First-principles data

compound & symmetry & method & remark & orientationally averaged effective hole mass (harmonic average) [m_e] \\
\hline
YBi2SbS6 & Cm & PBE+rVV10L & - & 0.934 \\
K8SnSi3O12 & Pm & PBEsol & doubtful & 1.790 \\